compound, symmetry, system, functional, N–O bond length at the defect [Å], total magnetic moment (spin contribution) [μ_B]
monoclinic HfO2, P21/c, "Sn on Hf's site next to interstitial N, charge -1, at a 3-fold site of O, C1 symmetry", DFT-r2SCAN, 1.450, 0